Simulation summary

r2SCAN predicts that an unsaturated bond on a Si atom bonded to three O atoms, close to the interface of SiO2 on Si0.75Ge0.25(110) strained to match Si (4.3 Å into the amorphous SiO2 from interface 2, total charge 0, reaction: Si-H + HCl → Si-Cl + H2) (remark: one path at one site in one model; the reactants have a lower arrangement; not checked against measurements) has a forward barrier of 0.99 eV and a reaction energy (final less initial state) of -1.52 eV.
r2SCAN ΔSCF gives the Ga–Si complex (Ga_Al–Si_Al) in w-AlN (charge -1, atom: N with 1 Si at 1.68 Å, 2 Al at 1.88 Å and 1 Ga at 2.18 Å, 1.7 Å from the defect) (remark: such values missed their lab check) a core-level N 1s binding-energy shift (relative to the perfect crystal) of -1.00 eV, an initial-state part of the N 1s shift (relative to the perfect crystal) of -0.74 eV and a final-state (screening) part of the N 1s shift (relative to the perfect crystal) of -0.26 eV.
rev-vdW-DF2 predicts that a SnS2 bilayer with antiparallel layers shifting laterally from AbC AcB to AbC BaC stacking order (+4% equibiaxial strain, bottom-up stacking notation, uppercase anions) (remark: not checked against measurements) has a peak interlayer shear stress of 473 MPa.
TASK on r2SCAN geometries predicts that the P-4m2 phase of InAlP2 in which carbon substitutes for 12.5% of the aluminum atoms (1.4×10²¹ dopants per cm³) (ordered-alloy crystal, periodically repeated neutral dopant, fixed undoped r2SCAN cell, mirror-only (m) site, no spin–orbit coupling) (remark: not checked against measurements; another form is close in energy, and other methods may prefer it) has a computed gap between the doped cell's filled and empty bands (at the sampled k-points) of 0.835 eV.
r2SCAN-D4//rev-vdW-DF2 gives solid Al3Dy(Me)12 (molecular crystal, space group P21/c, 8 formula units per primitive cell) (remark: the same calculation in rev-vdW-DF2 missed its lab check on differences between like compounds) a static sublimation energy (no vibrations) of 108.3 kJ/mol, a sublimation enthalpy at 298 K (estimated as the static energy minus 2RT) of 103.3 kJ/mol and a D4 dispersion part of the static sublimation energy of 70.6 kJ/mol.
r2SCAN + T-matrix gives a B interstitial (B_i) in B3 AlP (charge state +1) (remark: not checked against measurements; the defect's scattering is probably a little low; a charged defect's resonance can depend on the cell's size) a lowest resonant phonon-scattering frequency (sharp or broad, from the scattering phase shifts) of 2.9 THz.
r2SCAN gives In_Ga-doped α-Ga2O3 (R-3c) at 6.25% Ga-site occupancy (2.6×10^21 cm^-3) (periodic neutral impurities, r2SCAN lattice of the undoped host) (remark: not checked against measurements) a mean linear lattice strain if the cell were freed of 0.635 %, a lattice strain along c if the cell were freed of 0.518 %, a lattice strain perpendicular to c if the cell were freed of 0.694 %, a linear lattice strain per dopant density of 2.45 Å³ and a computed change in the band gap from the dopants' lattice strain alone of -0.216 eV.
r2SCAN predicts that an added Cu atom in cubic ZrN (Fm-3m) (in a N site, the original N pushed off it) has a Bader charge of Cu of -1.13 e, a magnetic moment of Cu of 0 μB, a relaxation volume of 20.7 Å³ and a shortest Cu-N distance of 1.84 Å.
ωB97X-D3(BJ) predicts that the product complex of the gas-phase protolysis MnCp2 + HCOOH → Mn(HCOO)Cp + CpH (sextet) has a H-C distance (bond that the reaction forms) of 1.10 Å and a H-C Mayer bond order (bond that the reaction forms) of 0.90.
r2SCAN on HSE06 geometries predicts that the N–Zn complex (N_O–Zn_In) in bixbyite In2O3 (Ia-3) (charge +2, spin 1, on the In site with 6 O at a mean 2.19 Å, about C1 symmetry, nucleus: In with 5 O at 2.10 to 2.17 Å, 3.35 Å from the atom with the most spin) has a quadrupole coupling eQVzz/h of ¹¹⁵In of 212 MHz and a net spin on the atom (in its Voronoi cell) of 0.009 electrons.
optB88-vdW on rev-vdW-DF2 geometries gives an ordered monolayer of the carboxylic acid C7H5F9O2 (R-COOH → RCOO* + ½ H2, R = 1H,1H,2H,2H-perfluorohexyl) on pristine RuAl(110) (areal density 2.66 nm⁻², 1-molecule supercell) (remark: this kind of calculation missed its lab check; r2SCAN+rVV10's magnetism here may be an artefact; such changes were mostly too negative; noisy by about 0.05 eV) a change in work function on coating of -0.75 eV.
r2SCAN+rVV10 predicts that AbA AbA MoSSe bilayer, upper layer Se-Mo-S and lower layer S-Mo-Se (bottom to top) (+2% equibiaxial strain, bottom-up stacking notation, uppercase anions) (remark: not checked against measurements) has an energy relative to AbA BcB stacking of 69.54 meV per unit cell and an interlayer spacing between the facing atomic planes of 3.886 Å.
HISS + transition-state theory with r2SCAN prefactors predicts that an O vacancy in amorphous In-Ga-Zn oxide (In:Ga:Zn = 4:1:1) (174-atom sample no. 3) (remark: a learned potential made the glass; not checked against measurements) has a log10 of the defect's diffusivity in cm²/s (at 100 °C, Fermi level at the conduction band minimum, with trapping at charge 0) of -18.2, a log10 of the defect's diffusivity in cm²/s (at 200 °C, Fermi level at the conduction band minimum, with trapping at charge 0) of -14.3, a log10 of the defect's diffusivity in cm²/s (at 300 °C, Fermi level at the conduction band minimum, with trapping at charge 0) of -11.7 and a log10 of the defect's diffusivity in cm²/s (at 400 °C, Fermi level at the conduction band minimum, with trapping at charge 0) of -9.9.
r2SCAN+rVV10 predicts that the reaction Si-H* + AlMe2Cl → Si-Me* + AlHMeCl (ligand's swap with surface hydrogen) on Si(100)-2×1 fully terminated by H–Si–Si–H dimers (computational cell spanning 1.18 nm^2) (remark: not checked against measurements) has an adsorption energy before reaction (negative if bound) of -0.59 eV, a reaction energy (from the separated reactants to the separated products) of 0.06 eV, a reaction energy (from the separated reactants to the adsorbed products, before desorption) of -0.43 eV and a desorption energy of the gaseous product of 0.49 eV.
DD-PBE0 on HSE06 geometries gives a Cr dopant on a Sn site (Cr_Sn) in rutile SnO2 (P42/mnm) (charge -1, spin 3/2, about D2h symmetry, nucleus: O with 1 Cr at 2.02 Å and 2 Sn at 2.03 to 2.04 Å, 2.02 Å from the atom with the most spin, mean of 4 alike) an isotropic ¹⁷O hyperfine coupling a of 3.19 MHz, an axial ¹⁷O hyperfine coupling b (A∥ = a + 2b) of -1.19 MHz, a quadrupole coupling eQVzz/h of ¹⁷O of 6.25 MHz and a net spin on the atom (in its Voronoi cell) of 0.015 electrons.
HSE06 gives a Ni interstitial (Ni_i) in monoclinic WO3 (P21/c) (remark: a lower state may be missing; less sure for a partly filled d or f shell; the host's gap is unsure; this method missed its lab check) a transition level above valence band (+3/+2) of 1.32 eV and a transition level below conduction band (+3/+2) of 1.85 eV.
PBEsol on r2SCAN+rVV10 geometries gives a freestanding Hf0.5Zr0.5O2 membrane with (111) faces and 6 cation layers, derived from the monoclinic P21/c polymorph (Hf and Zr on alternating cation planes, unpassivated surfaces, 2 La_Hf and 1 V_O per 49 Å² supercell, dopants in the first (outermost) cation layer) (remark: the same calculation in r2SCAN+rVV10 missed its lab check) a segregation energy from the film's middle (negative if favorable) of -1.531 eV per La.
r2SCAN+rVV10//rev-vdW-DF2 gives the reaction AlH(N(CH3)2)2* → Al(N(CH3)2)2* + H* on Al-terminated NiAl(100) (remark: the same calculation in rev-vdW-DF2 missed its lab check) an activation barrier from the adsorbed reactant of 0.53 eV and an energy of the transition state relative to the gas-phase reactant of -3.17 eV.
optB88-vdW//rev-vdW-DF2 gives HCOOH* → CHOH* + O* on Ru(0001) precovered with 1.3 dmpd nm⁻² (1.59 nm² cell, dmpd: 2,4-dimethylpentadienyl) (remark: the same calculation in rev-vdW-DF2 missed its lab check on clean surfaces' barriers) an activation barrier from the adsorbed reactant of 0.68 eV.
HSE06 ΔSCF on r2SCAN+rVV10 geometries predicts that a Si atom (bonded to 3 C and N) of intact adsorbed SiMe3(NMe2) on uncovered (100) face of Si0.5Ge0.5, reconstructed into asymmetric dimers with primitive (2×2) periodicity (θ = 0.82 nm⁻²) (remark: its lab check passed, but had no case like this; one random arrangement of the alloy) has a core-level Si 2p3/2 binding energy (from the vacuum level of the adsorbate-free surface, calibrated to one measured line) of 106.60 eV and a core-level Si 2p3/2 binding-energy shift (relative to the substrate's own line) of 2.37 eV.
RPBE//r2SCAN+rVV10 predicts that the reaction Al* + 3 HCl(g) + DME(g) → Al vacancy holding 3 H + AlCl3(DME)(g) (DME = 1,2-dimethoxyethane) at a top Al atom (originally bonded to 3 O) on α-Al2O3 (0001), clean surface (in-plane supercell area: 1.37 nm2) (remark: not checked against measurements) has an overall reaction energy per atom removed of -2.01 eV.
HSE06+rVV10 on r2SCAN+rVV10 geometries predicts that Ga adatom on freestanding 1T-PtSe2 (monolayer) with an isolated Pt vacancy (adatom arriving from the upper side, at its relaxed position, 47-atom periodic layer) has a highest filled level relative to the vacuum (on the atom's side) of -5.32 eV and a lowest empty level relative to the vacuum (on the atom's side) of -4.43 eV.
rev-vdW-DF2 predicts that the reaction cyclo[CCCH2CH2CCCHCH]* + O* → cyclo[CCCH2CHCCCHCH]* + OH* on Ir(100) (remark: not checked against measurements) has a reaction energy (each species adsorbed separately) of -0.10 eV.
r2SCAN gives an O atom (bonded to 1 In and 3 Zn; 3.11 Å from the defect) at an O vacancy (charge +2; the missing O was bonded to 2 In and 2 Zn; nearest metals In at 2.2 Å, Zn at 2.5 Å, Zn at 2.5 Å, Zn at 2.9 Å and Zn at 3.2 Å) in a-InGaZnO (In:Ga:Zn = 5:1:6) (remark: not checked against measurements; a learned potential made the glass; includes a lasting rearrangement of the glass; without the cell's charged background, about 0.2 eV higher per unit of positive charge; with the core hole its sign may differ) an initial-state O 1s binding-energy shift (relative to its element's mean in the defect-free film) of -0.17 eV and an initial-state O 1s binding-energy shift (relative to the same atom without the defect) of 0.09 eV.
r2SCAN gives an O atom (bonded to 2 In and 2 Zn; 2.48 Å from the defect) at interstitial H (charge -1; as a hydroxyl; nearest metals Zn at 2.2 Å, In at 2.5 Å, Zn at 2.5 Å, Zn at 2.6 Å and Zn at 2.7 Å) in indium zinc oxide (amorphous, 1 In per 2 Zn) (remark: not checked against measurements; a learned potential made the glass; it may ionize in a larger cell; metals trap two of the electrons, and in HSE06 such forms are almost never as stable as charge +1; includes a lasting rearrangement of the glass; without the cell's charged background, about 0.2 eV higher per unit of positive charge; with the core hole its sign may differ) an initial-state O 1s binding-energy shift (relative to its element's mean in the defect-free film) of -0.23 eV and an initial-state O 1s binding-energy shift (relative to the same atom without the defect) of -0.44 eV.
LDA predicts that calcium- and germanium-codoped wurtzite AlN, with 4.17% and 4.17% of cation sites occupied, respectively (σ = 0, Al44Ca2Ge2N48 SQS (one configuration), homogeneous P reversal, wurtzite → h-BN-like → inverted wurtzite) (remark: not checked against measurements) has a switching barrier of 208.7 meV per formula unit, an energy of the reversed state relative to the start, with the dopants left in place of 3.0 meV per formula unit and a spontaneous polarization (half the charge switched along c) of 133.9 μC/cm².
r2SCAN on r2SCAN+rVV10 geometries predicts that the adsorbed product of the step OMe* → H2C=O* + H* (earlier: OMe is adsorbed alone) on bare Rh(111) (coverage 1.01 per nm²) (remark: the product may have lower forms) has a work function with the adsorbate of 4.97 eV.
r2SCAN on HSE06 geometries gives Ga on Si's site next to interstitial C in 4H-SiC (P63mc) (4H polytype, charge 0, spin 1/2, on the quasi-cubic site of Si, about Cs symmetry, nucleus: Si with 5 C at 1.84 to 1.98 Å, 1.97 Å from the atom with the most spin) (remark: the isotropic part lacks core polarization) an isotropic ²⁹Si hyperfine coupling a of 31.8 MHz and an axial ²⁹Si hyperfine coupling b (A∥ = a + 2b) of 2.10 MHz.
DD-r2SCAN predicts that W on Hf's site in HfO2 (Pca21) (net spin 3 μB at charge -1 and 2 μB at charge -2) (remark: one charge is never the lowest (negative U); from an extrapolated curve; such values missed their lab check) has a relaxation energy (charge -2, from the geometry of charge -1) of 1.31 eV and a Huang Rhys factor (charge -2, from the geometry of charge -1) of 47.
PBEsol gives antipolar orthorhombic (Pbca) ZrO2 with Lu on 6.25% of the cation sites and compensating vacancies on 1.56% of the O sites (clamped to the polar phase's (001) plane at 0% biaxial strain, in its own lowest orientation, one quasi-random Zr30Lu2O63 cell) (remark: not checked against measurements) an energy relative to the polar Pca21 film of -6.1 meV per formula unit.
CCSD(T)//ωB97X-D3(BJ) predicts that the gas-phase electron-impact dissociative ionization e + HfCl4(OH2) → HfCl4⁺ + H2O + 2e (remark: not checked against measurements) has a thermochemical threshold energy at 0 K of 12.14 eV.
harmonic transition-state theory on r2SCAN+rVV10//rev-vdW-DF2 predicts that the reaction SiCl* → Cl* + Si* on Si-terminated TaSi2(10-12) precovered with 11.8 Si per nm² (periodic surface cell of 1.53 square nanometres) (remark: the same calculation in rev-vdW-DF2 missed its lab check on clean surfaces' barriers; the surface itself rearranges; the layer rearranges into a higher form than its reference, and a lower one may exist) has a log10 of the forward rate constant in s⁻¹ (200 °C) of 3.9, a log10 of the forward rate constant in s⁻¹ (300 °C) of 5.4, a log10 of the forward rate constant in s⁻¹ (400 °C) of 6.5 and a log10 of the backward rate constant in s⁻¹ (300 °C, per site at unit coverages) of 2.9.